Computed values

[r2SCAN meta-GGA] ZB indium phosphide, P–Si defect pair (P_In–Si_In), Cs geometry, charge q = +1 (remark: the defect has a further local mode, which wasn't calculated; further local modes may be missing): Si–P separation averaged over 2 neighbours of the defect's silicon atom (64-site supercell, single-k-point sampling) = 2.253 Å, mean P–P distance (defect P to 3 neighbours, 64-site cell, 1 k-point) = 2.290 Å, total spin magnetic moment = 0 μ_B